| formula | space group | case | method | remark | result |
|---|---|---|---|---|---|
| BaMgAu | P-6m2 | - | BLYP | - | near-Fermi-level density of states (DOS, window half-width ≈ 0.2 eV) 0.647 states/eV per atom; avg. Fermi velocity vF 5.303 10⁵ m/s |
| NbRh3 | Pm-3m | +3% biaxial strain in the (110) plane | HSE12 | - | near-Fermi-level density of states (DOS, window half-width ≈ 0.2 eV) 0.330 states/eV per atom; avg. Fermi velocity vF 7.218 10⁵ m/s; energy relative to the unstrained structure 45.77 meV per atom; average in-plane normal stress (+ tensile, − compressive) 16.28 GPa |
| Li2NaCsTe2 | P4mm | - | DFT-HSE06 | - | electron effective mass 0.28 m0 |
| Zn2CdSe2S | Cc | - | MS-B86bl | doubtful: it includes the strain energy of another functional's geometry | ΔHf -0.6 eV atom⁻¹ |